First-principles data

HLE17 gives a neutral Mn monovacancy in MnUBa2O6 (space group Fm-3m) (40-atom cell) a total spin magnetic moment of the cell of 13 μB and a highest spin moment of any atom of 3.795 μB.
HSE06 hybrid DFT predicts that the Sc2MgSe(11-20) surface (space group R-3m) (7.2 Å film) has a vacuum work function of 3.12 eV.
HSE06 hybrid DFT predicts that BaGeOsO6 (space group P312) has a ΔEf of -1.69 eV atom⁻¹.
r2SCAN+SOC predicts that the SrBaF2(11-20) surface (space group R-3m) (8.8 Å film) has a surface formation energy of 0.40 J/m².
HSE06 hybrid DFT gives Sr at the Nb position in Nb2C (space group P-3m1) (1 in 18) a substitutional energy of 5.36 eV.
PBEsol+DMFT predicts that CoCu2Ba2O2S2 (space group I4/mmm) has a maximum long-time d-shell magnetic moment in the paramagnetic phase of 2.692 μB and a largest instantaneous d-shell magnetic moment of 2.747 μB.
HSE06 hybrid DFT predicts that Si at the Zn position in wurtzite ZnSe (1 in 18) has a lattice constant a of 4.031 Å, a c-axis length of 6.687 Å, an average of the 4 shortest interatomic distances from the doping site of 2.637 Å and an atomic volume change ΔΩ/Ω0 of 1.469 %.
DFT (PBEsol) predicts that the (0001) surface of Hf6In2N (space group P-3m1) (15.3 Å film) has a density of states within about 0.2 eV of the Fermi energy of 1.164 states/eV per atom.
vdW-DF2 predicts that a (010) film of Ga3NiMg2 (about 8 Å thick (on the ordered crystal's own axes), with In for the outermost Mg) has a vacuum work function of 4.39 eV.
r2SCAN meta-GGA gives the (0001) surface of Ti3In2 (space group R-3m) (9.8 Å film) (remark: doubtful: it includes the strain energy of another functional's geometry) a surface formation energy of 1.88 J/m².
MS-PBEl gives the MoTiC(11-20) surface (space group R3m) (6.0 Å film) a calculated band gap of 0.00 eV.
DFT (PBEsol) predicts that As substituting for Ge in Fe13Ge3 (space group Pm-3m) (1 in 6) (remark: doubtful) has a total spin magnetic moment of the cell of 48.56 μB.
PET-MAD-S 1.6 (machine-learned potential) gives TaZrN3 (space group Pnma) (remark: without LO-TO splitting) a highest optical phonon frequency at Γ of 765 cm-1.
HSE06 hybrid DFT predicts that the CaSr4O5(110) surface (space group I4/m) (22.6 Å film) has a surface formation energy of 0.92 J/m².
optB88-vdW predicts that a neutral Sb monovacancy (8-fold site) in Mg4RbSb3 (space group R-3m) (32-atom cell, from the pure elements) (remark: doubtful: it includes the strain energy of another functional's geometry) has a formation energy of 2.99 eV.
BEEF-vdW gives the AgNiZr4(101) surface (space group P4/mcc) (6.2 Å film) a vacuum work function of 3.67 eV.
DFT (PBEsol) predicts that Cr2WV (space group Fm-3m) has a C44 of 89.45 GPa, a Poisson's ratio (Hill) of 0.315, a polycrystalline longitudinal sound velocity of 6.212 km/s, a transverse wave speed cT in a polycrystalline solid of 3.228 km/s and a Debye temperature (elastic) of 460.7 K.
r2SCAN meta-GGA gives spinel Ga2ZnO4 a lattice constant a of 8.328 Å. In the lab, it shows a = 8.323 Å (spinel).
HSE06 hybrid DFT gives Ti at the W position in WSrO4 (space group C2/c) (1 in 4) a lattice constant a of 5.458 Å, a c-axis length of 12.04 Å, an average of the 4 shortest interatomic distances from the doping site of 1.837 Å and an atomic volume change ΔΩ/Ω0 of 0.731 %.
r2SCAN meta-GGA predicts that Pt substituting for Au (site 3 of 3) in Pd2Au5Zn (space group Pbam) (1 in 20) has a density of states within about 0.4 eV of the Fermi energy of 0.290 states/eV per atom.
vdW-DF-C09 predicts that the half-Heusler NiTiSb(110) surface (8.3 Å film) has a vacuum work function of 4.15 eV.
HSE06 hybrid DFT gives the Sn4Co(100) surface (space group P4/nbm) (6.2 Å film) a magnetization M of 0.27 μB per atom.
r2SCAN+SOC gives the Sc2SiSe(11-20) surface (space group R-3m) (7.6 Å film) a vacuum work function of 4.07 eV.
rVV10 predicts that Au at the Pt position in a sheet of PdPtTe3S (1 in 4) has a substitutional energy of 1.15 eV.
SOGGA gives Sn4Cu (space group Ccce) a density of states within about 0.4 eV of the Fermi energy of 0.421 states/eV per atom.
DFT (PBEsol) gives a neutral Ti monovacancy in Ir5Ti (space group Cmmm) (36-atom cell) a density of states within about 0.4 eV of the Fermi energy of 0.874 states/eV per atom.
PBEsol+DMFT predicts that ZrMn2Ge2 (space group I4/mmm) has a maximum long-time d-shell magnetic moment in the paramagnetic phase of 2.423 μB and a largest instantaneous d-shell magnetic moment of 2.912 μB.
DFT (PBEsol) gives GaAlY4Ca2O2 (space group I4/mmm) a polycrystalline longitudinal sound velocity of 5.863 km/s, a transverse wave speed cT in a polycrystalline solid of 3.557 km/s and a Debye temperature (elastic) of 428.0 K.
r2SCAN meta-GGA gives a (100) film of Sn2InPdBa (about 10 Å thick (on the ordered crystal's own axes), with Ga for the outermost In) a vacuum work function of 3.60 eV.
MACE-MPA-0 (machine-learned potential) predicts that CoSmGe (space group Pnma) has an average volume per atom of 18.2 Å3/atom.
HSE06 hybrid DFT gives a neutral Au monovacancy (next to 1 Au, 12 Ni and 3 Sc) in Au3Ni8Sc (space group R3m) (36-atom cell, from the pure elements) (remark: doubtful: it includes the strain energy of another functional's geometry) a formation energy of 2.18 eV.
r2SCAN meta-GGA predicts that Pb at the Ag position in Al7Ag2La2Sr (space group C2/m) (1 in 6) has a substitutional energy of 0.80 eV.